DFT results

| crystal | symmetry | case | method | result |
|---|---|---|---|---|
| Rb2 S3 Si1 | C2/m | Ge_{Si}, 1 out of 6 | HSE06 | lattice constant a 13.53 Å; lattice parameter b 6.934 Å; lattice parameter c 9.761 Å; average bond length at the dopant site (4 nearest neighbors) 2.223 Å; relative change in volume per atom 0.660 % |
| Hf1 Se2 Ta1 Te2 | P2/m | Lu_{Hf}, 1 out of 4 | r2SCAN+D3(BJ) | lattice constant a 6.518 Å; lattice parameter b 3.725 Å; lattice parameter c 6.583 Å; average bond length at the dopant site (6 nearest neighbors) 2.804 Å; relative change in volume per atom 1.483 % |
| Cd2 S1 Se3 Zn2 | P3m1 | Bi_{Se} (next to 4 Zn), 1 out of 12 | r²SCAN | lattice constant a 4.129 Å; lattice parameter c 13.74 Å; average bond length at the dopant site (4 nearest neighbors) 2.668 Å; relative change in volume per atom 1.988 % |
| Ti2AlC | R-3m | - | r²SCAN | lattice constant a 3.056 Å; lattice parameter c 20.66 Å |
| F7 In1 Lu2 | Cmmm | - | r²SCAN | lattice constant a 6.892 Å; lattice parameter b 11.13 Å; lattice parameter c 4.278 Å; crystallographic density Dx 6.047 g cm⁻³; avg. NN distance rNN 2.254 Å; average distance d_avg from Lu to the 7 nearest atoms 2.188 Å |
| Rh2PtNi | P4/mmm | - | r²SCAN | lattice constant a 3.766 Å; lattice parameter c 3.808 Å |
| Al2 Ga2 Rh3 | R-3m | Pb_{Al}, 1 out of 8 | r²SCAN | lattice constant a 4.236 Å; lattice parameter c 20.37 Å; average bond length at the dopant site (7 nearest neighbors) 2.698 Å; relative change in volume per atom 2.666 % |
| Ir2 Sc4 Zn1 | C2/m | - | r²SCAN | lattice constant a 7.941 Å; lattice parameter b 4.595 Å; lattice parameter c 7.780 Å; crystallographic density Dx 7.835 g cm⁻³; avg. NN distance rNN 2.739 Å; average distance d_avg from Zn to the 14 nearest atoms 2.990 Å |